First-principles data

crystal; functional; remark; excess energy of Ge on a substitutional site over the most favorable Ge configuration there [eV]; energy difference between the substitutional Ge–vacancy pair on Au sites and the most stable state of Ge there [eV]
diffusion of Ge through the fcc Au lattice; DFT-r2SCAN; this method missed its lab check; 0.00; 0.31